DFT results

According to PBEsol (partly with r²SCAN force constants) + T-matrix and Boltzmann transport, substitutional Gd on the Zn site in rhombohedral indium gallium zinc oxide (R3m) (ordered host, defect charge +1, carrier scattering of phonons omitted, direction-averaged) (remark: the same calculation in r2SCAN missed its lab check on dopants that give free carriers; the defect's scattering is probably a little low; the real, disordered material conducts heat much less well) has a threshold defect concentration (lowering the lattice thermal conductivity at 300 K by 10%) of 1.4e+19 cm⁻³ and a threshold defect concentration (lowering the lattice thermal conductivity at 300 K by 50%) of 3.5e+20 cm⁻³.